Relaxed structures from a DFT study of S on Zn's site at the S core of the 30° Shockley partial in ZnS (F-43m)

They can include metastable forms and reference structures, such as a clean host or a free molecule. Learned potentials proposed many of the starting structures, and made any amorphous part.

The defect in the dipole's cell (S289Zn287, charge +2), relaxed in r2SCAN:
576
Lattice="20.4859 -18.6917 0.9476 19.2474 18.6917 -1.1336 0 0 15.2456" pbc="T T T"
Zn 12.672 9.697 -0.455
Zn 25.894 9.752 -0.524
S 12.696 12.05 -0.455
S 25.892 12.066 -0.487
S 14.914 5.818 -0.393
S 21.543 5.828 -0.358
Zn 17.113 6.589 -0.355
Zn 23.723 6.63 -0.419
S 17.103 8.926 -0.393
S 23.708 8.952 -0.439
Zn 19.302 9.71 -0.389
S 19.318 12.044 -0.371
Zn 14.914 12.804 -0.383
Zn 21.516 12.841 -0.399
Zn 21.598 3.502 -0.273
S 21.558 15.172 -0.332
Zn 17.184 15.936 -0.294
S 24.017 -0.398 -0.07
Zn 19.571 0.384 -0.086
Zn 26.149 0.443 -0.101
Zn 12.95 0.386 -0.027
S 22.007 -3.501 0.098
Zn 17.55 -2.725 0.1
Zn 24.2 -2.736 0.119
S 15.363 -3.503 0.175
S 28.753 -3.434 0.223
Zn 15.442 -5.831 0.256
Zn 28.74 -5.819 0.311
S 13.255 -6.627 0.391
Zn 10.991 -2.705 0.387
Zn 8.837 -5.846 0.538
Zn 30.995 -2.774 0.545
S 8.826 -3.542 0.598
S 35.448 -3.542 0.633
Zn 4.511 -2.706 0.745
Zn 9.001 0.405 0.657
S 31.184 -0.398 0.815
S 37.783 -0.415 0.769
Zn 35.613 0.377 0.81
S 4.58 -0.376 0.903
Zn 2.419 0.419 0.941
S 35.753 2.706 0.987
Zn 4.816 3.542 1.105
Zn 31.472 3.597 1.116
S 9.299 2.709 1.201
S 31.449 5.893 1.183
Zn 29.256 0.627 1.32
Zn 7.096 6.659 1.26
S 29.254 2.873 1.35
Zn 11.539 3.408 1.435
S 11.553 5.78 1.412
Zn 27.016 6.683 1.358
S 27.011 8.991 1.369
Zn 24.808 12.867 1.428
S 24.847 5.857 1.483
Zn 13.761 6.557 1.497
Zn 20.426 6.606 1.546
S 13.776 8.911 1.458
S 20.411 8.937 1.516
Zn 15.983 9.685 1.509
Zn 22.602 9.734 1.472
S 16.01 12.03 1.522
S 22.614 12.062 1.498
Zn 18.218 12.815 1.538
S 16.104 2.707 1.615
S 22.723 2.718 1.64
Zn 18.295 3.487 1.642
Zn 24.877 3.541 1.56
S 18.235 5.819 1.557
S 18.268 15.153 1.605
Zn 20.476 15.958 1.582
S 20.713 -0.401 1.824
S 27.322 -0.38 1.831
Zn 16.27 0.382 1.841
Zn 22.881 0.395 1.814
S 14.093 -0.398 1.901
S 23.079 -15.94 2.037
S 18.679 -3.509 2.003
S 25.357 -3.479 2.042
Zn 20.867 -2.731 1.987
Zn 18.714 -15.18 2.065
S 18.771 -12.849 2.133
S 25.368 -12.809 2.132
Zn 20.977 -12.057 2.106
S 20.994 -9.721 2.125
Zn 23.198 -8.941 2.13
S 16.559 -6.62 2.148
S 23.19 -6.598 2.095
Zn 18.752 -5.84 2.093
Zn 25.392 -5.833 2.131
Zn 14.246 -2.717 2.082
Zn 27.567 -2.747 2.091
Zn 14.414 -12.046 2.215
S 27.614 -9.687 2.201
Zn 16.593 -8.946 2.169
S 29.852 -6.592 2.236
S 14.395 -9.732 2.253
Zn 29.836 -8.958 2.287
Zn 12.134 -5.827 2.296
S 12.076 -3.509 2.291
Zn 9.967 -8.939 2.388
S 9.948 -6.626 2.426
Zn 32.078 -5.875 2.394
S 32.117 -3.514 2.455
Zn 34.359 -2.771 2.542
Zn 7.799 -2.697 2.526
S 5.596 -3.501 2.635
S 7.927 -0.372 2.63
S 34.493 -0.424 2.708
Zn 32.361 0.424 2.743
Zn 38.883 0.391 2.687
S 1.325 -0.396 2.835
Zn 5.755 0.416 2.773
Zn 34.704 3.513 2.903
S 32.487 2.734 3.006
S 5.926 2.751 3.007
Zn 8.164 3.507 3.064
Zn 30.349 6.666 3.101
S 8.207 5.853 3.158
Zn 28.114 3.634 3.268
S 28.14 5.922 3.25
Zn 10.438 6.57 3.298
S 10.453 8.933 3.257
Zn 25.896 9.754 3.284
S 25.895 12.071 3.324
S 12.729 2.659 3.39
S 14.896 5.794 3.416
Zn 23.725 6.633 3.391
S 17.094 8.916 3.417
S 23.709 8.954 3.373
Zn 12.667 9.686 3.355
Zn 19.295 9.705 3.42
S 12.693 12.041 3.356
S 19.315 12.041 3.44
Zn 14.912 12.799 3.428
Zn 21.514 12.838 3.408
S 26.001 2.747 3.469
Zn 14.932 3.452 3.491
Zn 21.605 3.506 3.539
S 21.546 5.831 3.454
Zn 17.098 6.577 3.452
S 21.562 15.172 3.477
Zn 17.185 15.934 3.517
S 19.429 2.711 3.559
S 17.433 -0.406 3.734
S 24.015 -0.398 3.734
Zn 19.604 0.386 3.719
Zn 26.147 0.442 3.706
Zn 12.932 0.344 3.79
Zn 21.993 -15.164 3.945
S 22.004 -3.501 3.901
Zn 17.563 -2.733 3.902
Zn 24.198 -2.735 3.927
S 19.783 -15.967 3.967
S 22.061 -12.829 4.014
Zn 17.689 -12.064 4.045
Zn 24.271 -12.042 4.033
S 24.301 -9.699 4.045
Zn 19.89 -8.95 4.03
S 19.867 -6.615 3.998
Zn 22.064 -5.84 3.992
S 15.383 -3.526 3.972
S 28.752 -3.434 4.036
S 15.485 -12.858 4.107
S 17.69 -9.735 4.067
Zn 26.509 -8.924 4.098
S 26.522 -6.57 4.052
Zn 15.449 -5.849 4.055
Zn 28.738 -5.818 4.125
Zn 13.288 -8.962 4.161
S 13.262 -6.646 4.164
Zn 11.021 -2.723 4.24
S 11.081 -9.719 4.274
Zn 8.848 -5.861 4.345
S 8.848 -3.548 4.413
S 35.449 -3.546 4.445
Zn 30.993 -2.775 4.357
Zn 4.513 -2.712 4.547
Zn 9.033 0.414 4.524
S 31.182 -0.399 4.627
S 37.789 -0.417 4.588
Zn 35.618 0.377 4.626
S 4.626 -0.377 4.675
Zn 2.445 0.41 4.731
S 11.07 -0.516 4.771
S 35.754 2.706 4.802
Zn 4.822 3.528 4.905
Zn 31.469 3.593 4.927
S 9.275 2.721 4.988
S 31.445 5.889 4.993
Zn 29.253 0.624 5.13
Zn 7.104 6.628 5.054
S 29.252 2.87 5.161
Zn 11.53 3.392 5.227
S 11.549 5.761 5.225
Zn 27.015 6.674 5.167
S 27.008 8.981 5.178
Zn 24.799 12.848 5.237
S 24.845 5.853 5.293
Zn 13.757 6.548 5.305
S 13.771 8.901 5.269
S 20.404 8.934 5.326
Zn 15.979 9.68 5.319
Zn 22.596 9.727 5.282
S 16.008 12.025 5.333
S 22.606 12.057 5.309
Zn 18.215 12.812 5.348
S 16.103 2.695 5.42
Zn 18.294 3.487 5.449
Zn 24.879 3.539 5.371
S 18.228 5.817 5.366
Zn 20.421 6.603 5.356
S 18.272 15.152 5.415
Zn 20.479 15.958 5.391
S 22.727 2.717 5.452
S 20.73 -0.402 5.637
S 27.318 -0.381 5.641
Zn 16.365 0.375 5.647
Zn 22.895 0.395 5.625
S 14.223 -0.446 5.707
S 23.089 -15.948 5.845
S 18.692 -3.515 5.808
Zn 20.878 -2.732 5.795
Zn 18.715 -15.181 5.882
S 18.766 -12.849 5.948
S 25.372 -12.825 5.937
Zn 20.972 -12.057 5.924
S 20.988 -9.72 5.939
Zn 23.191 -8.94 5.946
S 23.184 -6.596 5.907
Zn 18.756 -5.846 5.9
Zn 25.386 -5.83 5.946
S 25.353 -3.478 5.853
Zn 14.31 -2.759 5.896
Zn 27.564 -2.747 5.902
Zn 14.414 -12.062 6.02
S 14.398 -9.751 6.048
S 27.616 -9.712 6.007
Zn 16.594 -8.959 5.976
S 16.565 -6.634 5.951
S 29.849 -6.602 6.047
Zn 29.834 -8.97 6.097
Zn 12.172 -5.932 6.095
S 12.157 -3.625 6.094
Zn 9.969 -8.973 6.194
S 9.962 -6.661 6.227
Zn 32.076 -5.882 6.204
S 32.115 -3.52 6.265
Zn 7.779 -2.744 6.317
S 5.582 -3.513 6.449
Zn 34.356 -2.775 6.352
S 7.854 -0.403 6.423
S 34.489 -0.427 6.517
Zn 38.91 0.387 6.498
S 1.365 -0.395 6.645
Zn 5.695 0.427 6.59
Zn 32.358 0.423 6.554
Zn 34.701 3.513 6.716
S 5.924 2.747 6.82
S 32.484 2.732 6.818
Zn 8.157 3.513 6.879
Zn 30.345 6.655 6.916
S 8.208 5.846 6.97
Zn 28.114 3.629 7.08
S 28.136 5.917 7.063
Zn 10.44 6.562 7.111
S 10.452 8.923 7.068
Zn 25.89 9.732 7.093
S 25.887 12.05 7.133
S 12.723 2.631 7.205
S 14.888 5.785 7.227
Zn 23.723 6.625 7.202
S 17.089 8.911 7.229
S 23.702 8.946 7.183
Zn 12.666 9.681 7.166
Zn 19.289 9.7 7.232
S 12.692 12.036 7.167
Zn 14.91 12.796 7.239
Zn 21.507 12.833 7.22
S 26 2.744 7.282
Zn 14.942 3.448 7.296
Zn 21.606 3.504 7.349
S 21.542 5.828 7.263
Zn 17.094 6.572 7.263
S 19.309 12.037 7.251
S 21.556 15.169 7.291
Zn 17.183 15.932 7.326
S 19.429 2.71 7.369
Zn 19.642 0.389 7.539
Zn 26.148 0.44 7.521
S 17.479 -0.415 7.559
S 24.017 -0.398 7.551
Zn 13.133 0.368 7.557
S 22.004 -3.5 7.717
Zn 17.604 -2.743 7.717
Zn 24.198 -2.735 7.741
S 19.797 -15.97 7.78
Zn 22.009 -15.172 7.761
S 22.066 -12.836 7.826
Zn 24.277 -12.054 7.844
Zn 19.884 -8.949 7.844
S 19.863 -6.614 7.813
Zn 22.06 -5.838 7.806
S 15.431 -3.558 7.786
S 28.749 -3.437 7.845
S 15.479 -12.858 7.922
Zn 17.684 -12.064 7.859
S 17.684 -9.735 7.883
S 24.301 -9.709 7.854
Zn 26.511 -8.937 7.904
S 26.521 -6.58 7.86
Zn 15.473 -5.884 7.869
Zn 28.735 -5.822 7.934
Zn 13.3 -9.024 7.97
S 13.295 -6.716 7.969
Zn 11.056 -2.987 7.995
S 11.078 -9.729 8.093
Zn 8.851 -5.941 8.143
S 8.848 -3.614 8.192
Zn 30.991 -2.777 8.167
Zn 8.898 0.464 8.248
S 35.447 -3.549 8.255
Zn 4.505 -2.727 8.366
S 11.029 -0.607 8.4
S 31.181 -0.401 8.438
S 37.786 -0.418 8.386
Zn 35.615 0.378 8.431
S 4.672 -0.386 8.532
Zn 2.464 0.404 8.562
S 35.754 2.707 8.612
Zn 4.848 3.525 8.744
Zn 31.468 3.591 8.741
S 9.268 2.682 8.805
S 31.445 5.887 8.809
Zn 29.253 0.623 8.944
Zn 7.111 6.625 8.878
S 29.252 2.868 8.975
S 11.542 5.746 9.038
Zn 27.013 6.67 8.981
S 27.003 8.977 8.992
Zn 11.543 3.383 9.06
S 24.843 5.852 9.106
Zn 13.753 6.543 9.121
S 13.768 8.895 9.08
S 20.398 8.927 9.137
Zn 15.977 9.676 9.132
Zn 22.59 9.713 9.095
S 16.005 12.022 9.145
S 22.59 12.041 9.121
Zn 24.781 12.808 9.052
S 16.097 2.694 9.234
Zn 24.879 3.537 9.184
S 18.226 5.813 9.175
Zn 20.42 6.598 9.167
Zn 18.212 12.809 9.162
S 18.265 15.149 9.226
Zn 20.47 15.955 9.208
S 22.726 2.717 9.264
Zn 18.295 3.485 9.259
Zn 16.4 0.384 9.447
Zn 22.899 0.396 9.446
S 14.241 -0.463 9.479
S 20.733 -0.401 9.467
S 27.318 -0.382 9.455
S 18.699 -3.515 9.638
Zn 20.885 -2.732 9.616
S 23.111 -15.955 9.663
Zn 18.714 -15.179 9.689
Zn 20.971 -12.056 9.732
S 20.986 -9.719 9.75
S 23.183 -6.597 9.718
Zn 18.759 -5.847 9.721
S 25.353 -3.481 9.666
Zn 14.368 -2.798 9.695
Zn 27.564 -2.749 9.714
S 18.765 -12.848 9.758
S 25.378 -12.83 9.751
Zn 14.414 -12.065 9.842
S 27.617 -9.715 9.815
Zn 16.593 -8.962 9.798
Zn 23.191 -8.941 9.754
S 16.567 -6.636 9.782
Zn 25.387 -5.834 9.754
S 12.225 -3.731 9.845
S 14.396 -9.753 9.883
Zn 29.834 -8.968 9.907
S 29.849 -6.601 9.855
Zn 12.193 -6.048 9.889
Zn 9.963 -8.978 10.015
Zn 32.075 -5.88 10.014
S 9.952 -6.659 10.059
S 32.115 -3.519 10.075
Zn 7.769 -2.968 10.138
Zn 34.356 -2.774 10.162
S 7.85 -0.578 10.152
S 5.55 -3.553 10.263
S 34.491 -0.426 10.325
Zn 38.889 0.39 10.298
S 1.335 -0.399 10.441
Zn 32.359 0.423 10.365
Zn 5.64 0.476 10.497
Zn 34.702 3.514 10.529
S 11.012 -0.78 10.598
S 32.485 2.733 10.63
S 5.981 2.749 10.651
Zn 30.346 6.659 10.73
Zn 8.264 3.478 10.832
S 8.218 5.841 10.777
Zn 28.114 3.631 10.893
S 28.137 5.919 10.876
Zn 10.441 6.573 10.934
S 10.455 8.935 10.875
Zn 25.892 9.738 10.911
S 25.886 12.057 10.949
S 12.711 2.667 11.04
S 14.897 5.798 11.038
Zn 23.723 6.626 11.015
S 17.094 8.915 11.041
S 23.705 8.948 10.995
Zn 12.669 9.689 10.978
Zn 19.294 9.701 11.046
S 12.693 12.043 10.976
Zn 14.912 12.8 11.05
Zn 21.506 12.832 11.039
S 26 2.745 11.095
Zn 14.941 3.466 11.119
S 21.542 5.828 11.075
Zn 17.102 6.576 11.076
S 19.309 12.037 11.064
S 21.549 15.164 11.101
Zn 17.182 15.935 11.139
S 19.425 2.71 11.179
Zn 21.603 3.503 11.161
Zn 13.195 0.438 11.327
Zn 26.149 0.44 11.336
S 17.444 -0.408 11.385
S 24.018 -0.399 11.369
S 9.375 0.143 11.409
Zn 19.617 0.388 11.359
S 22.006 -3.501 11.536
Zn 17.596 -2.736 11.539
S 19.792 -15.968 11.586
Zn 22.004 -15.168 11.567
S 22.067 -12.832 11.631
S 19.865 -6.613 11.632
Zn 22.063 -5.84 11.62
S 15.417 -3.541 11.623
Zn 24.2 -2.736 11.555
S 15.481 -12.856 11.741
Zn 17.685 -12.062 11.673
Zn 24.278 -12.048 11.653
S 17.685 -9.733 11.702
S 24.303 -9.705 11.661
Zn 19.886 -8.948 11.658
Zn 26.514 -8.935 11.712
S 26.523 -6.578 11.669
Zn 15.462 -5.871 11.692
Zn 28.737 -5.82 11.744
S 28.751 -3.436 11.656
Zn 11.042 -3.189 11.729
Zn 13.297 -9.002 11.804
S 13.281 -6.688 11.822
S 11.079 -9.725 11.909
Zn 8.835 -5.894 11.991
Zn 30.993 -2.776 11.978
S 8.826 -3.555 12.07
S 35.447 -3.545 12.066
Zn 4.498 -2.722 12.203
S 31.182 -0.399 12.249
S 37.786 -0.416 12.198
Zn 35.614 0.378 12.242
S 4.578 -0.391 12.331
Zn 2.41 0.415 12.361
S 35.754 2.706 12.423
Zn 4.84 3.528 12.558
Zn 31.47 3.597 12.552
S 31.447 5.893 12.621
S 9.351 2.836 12.743
Zn 7.12 6.628 12.681
Zn 29.255 0.627 12.756
S 29.253 2.872 12.787
Zn 27.015 6.678 12.793
S 27.009 8.985 12.805
Zn 11.534 3.472 12.939
S 11.588 5.834 12.851
S 24.845 5.854 12.918
Zn 13.787 6.589 12.939
S 13.787 8.933 12.892
S 20.407 8.933 12.949
Zn 15.994 9.696 12.945
Zn 22.599 9.728 12.908
S 22.608 12.056 12.932
Zn 24.801 12.861 12.871
S 16.094 2.702 13.043
Zn 24.877 3.539 12.996
S 18.23 5.816 12.988
Zn 20.423 6.602 12.979
S 16.013 12.038 12.957
Zn 18.22 12.818 12.974
S 18.268 15.156 13.038
Zn 20.474 15.96 13.021
S 22.723 2.717 13.076
Zn 18.29 3.484 13.071
S 14.088 -0.415 13.277
S 20.718 -0.401 13.28
S 27.322 -0.38 13.267
Zn 16.28 0.376 13.251
Zn 22.886 0.395 13.258
Zn 20.876 -2.732 13.431
S 23.096 -15.946 13.465
Zn 18.714 -15.179 13.499
Zn 20.975 -12.057 13.541
S 23.188 -6.598 13.53
Zn 18.754 -5.841 13.536
S 18.687 -3.509 13.458
S 25.357 -3.48 13.478
Zn 14.274 -2.743 13.493
Zn 27.567 -2.747 13.526
S 18.769 -12.849 13.569
S 25.381 -12.821 13.553
S 20.992 -9.72 13.56
S 27.62 -9.708 13.623
Zn 16.592 -8.949 13.614
Zn 23.196 -8.941 13.565
S 16.56 -6.622 13.602
Zn 25.391 -5.833 13.565
Zn 14.413 -12.051 13.659
S 14.395 -9.737 13.708
Zn 29.837 -8.963 13.717
S 29.851 -6.596 13.667
Zn 12.166 -5.902 13.727
S 12.124 -3.585 13.689
Zn 9.966 -8.954 13.827
Zn 32.078 -5.877 13.826
S 9.956 -6.641 13.871
S 32.116 -3.516 13.887
Zn 34.357 -2.772 13.974
Zn 7.744 -2.566 14.043
S 7.78 -0.307 14.034
S 5.588 -3.512 14.073
S 34.491 -0.425 14.138
Zn 38.886 0.39 14.116
Zn 32.36 0.424 14.176
S 1.33 -0.393 14.264
Zn 5.687 0.436 14.271
Zn 34.703 3.516 14.338
S 32.486 2.734 14.44
S 5.925 2.78 14.464
Zn 30.349 6.673 14.541
Zn 8.184 3.555 14.551
S 8.203 5.903 14.618
Zn 28.115 3.637 14.704
S 28.14 5.926 14.687
Zn 10.44 6.588 14.735
S 10.457 8.952 14.692
S 12.767 2.7 14.842
S 26.001 2.748 14.906
Zn 14.955 3.479 14.937
S 19.419 2.71 14.991
S 10.92 -0.531 15.112
S 17.386 -0.398 15.18
S 19.788 -15.968 15.397
Zn 22 -15.166 15.375
S 22.069 -12.83 15.442
S 19.868 -6.614 15.439
Zn 22.066 -5.84 15.429
S 15.485 -12.855 15.549
Zn 17.689 -12.062 15.482
Zn 24.283 -12.049 15.46
S 17.691 -9.733 15.509
S 24.307 -9.704 15.472
Zn 19.891 -8.949 15.467
Zn 26.517 -8.932 15.521
S 26.526 -6.575 15.481
Zn 13.285 -8.947 15.614
S 11.08 -9.71 15.719
